{"compound": "Ti₂V₂W₃(101̄1) slab", "space_group": "#166", "system": "11.2 Å slab", "method": "HSE06", "remark": "doubtful: it includes the strain energy of another functional's geometry", "E_surf [J/m2]": 2.06}
{"compound": "Ag8In2Sn", "space_group": "C2/m", "system": "(100) surface, 14.3 Å film", "method": "LDA", "vacuum work function [eV]": 4.46}
{"compound": "TiWNiCu", "space_group": "#99", "method": "vdW-DF-cx", "largest local spin magnetic moment μ_spin [Bohr magnetons]": 0.001}
{"compound": "Zr₄S₇Se", "space_group": "#8", "system": "two-dimensional structure, 3L", "method": "HSE06+D3", "calculated energy gap [eV]": 1.72}